First-principles data

Q: What does hybrid DFT (HSE06) give for the cadmium vanadium fluoride CdVF6 [Fm-3m] (alternating spin-up and spin-down (001) planes)?
A: The maximum spin magnetic moment on a single atom is 0.842 Bohr magnetons.

Q: What does LAK give for delafossite CuAlO2 [R-3m] (-2% [0001] uniaxial strain)?
A: The average electron effective mass is 0.75 m0.

Q: What does AM05 give for Ba1 La1 N1 S1 [Pca21]?
A: The hole effective mass (harmonic mean over directions) is 1.861 m0.

Q: What does PET-MAD-S 1.6 (machine-learned potential) give for the Ba-Sr-Ag-In compound Ba2SrAg3In9 [Fmm2]?
A: The lowest optical-branch frequency at the BZ center (negative for an imaginary mode) is 36.83 cm-1.

Task: estimate the DFT (PBEsol) result for the barium lead telluride Ba2PbTe3 [P-3m1].
Answer: bulk modulus B 36 GPa

Task: estimate the MACE-MPA-0 (machine-learned potential) result for Cd4STe3 [R3m].
Answer: single-crystal elastic constant C44 10.05 GPa, Poisson's ratio (Voigt–Reuss–Hill average) 0.345, longitudinal acoustic velocity (polycrystalline average) 3.150 km s⁻¹, isotropic aggregate V_S 1.531 km s⁻¹ and Debye temperature (elastic) 158.0 K

Q: What does DFT (PBEsol) give for C2 Ge1 Si7 [R3m] (-1% biaxial strain parallel to (11-20))?
A: The D(E) averaged from about 0.2 eV below to about 0.2 eV above E_F is 0.108 states/eV per atom, the strain energy per atom is 2.423 meV atom⁻¹ and the direction-averaged in-plane stress σ_ip (positive for tension) is -2.422 GPa.

Q: What does hybrid DFT (HSE06) give for Cd5 Mg1 Se1 Te5 [P3m1] (lattice parameters set to MgZn5SeTe5 values)?
A: The calculated bandgap is 1.94 eV.

Task: estimate the rev-vdW-DF2 result for S3 Se1 W2 [Cm] (+1.2% biaxial strain parallel to (100)).
Answer: hole effective mass (harmonic mean over directions) 0.688 m0, strain energy per atom 4.245 meV atom⁻¹ and direction-averaged in-plane stress σ_ip (positive for tension) 3.103 GPa

Task: estimate the DFT (r2SCAN) result for Sr2Ge3Se8 [C2/m] (at 1 GPa).
Answer: lattice constant a 14.74 Å, length of lattice vector b 7.544 Å, cell parameter along the c axis 6.507 Å, crystallographic density D_x 4.944 g cm⁻³, mean nearest-neighbour distance 2.606 Å and minimum distance from Ge to its nearest neighbors 2.521 Å

Task: estimate the OFR2 result for the La-Ir-Ru-Zn compound La8IrRuZn6 [Cmmm].
Answer: D(E) averaged from about 0.4 eV below to about 0.4 eV above E_F 0.775 states/eV per atom

Q: What does hybrid DFT (HSE06) give for Hg2 Mg5 S4 Se3 [R3m] (+4.5% biaxial strain parallel to (11-20))?
A: The calculated E_g^dir is 0.854 eV, the strain energy per atom is 26.55 meV atom⁻¹ and the direction-averaged in-plane stress σ_ip (positive for tension) is 3.823 GPa.